Computed values

| formula | space group | theory | remark | heat of formation [eV/atom] |
|---|---|---|---|---|
| TaNbSn | I4mm | HSE06 | doubtful: it includes the strain energy of another functional's geometry | -0.18 |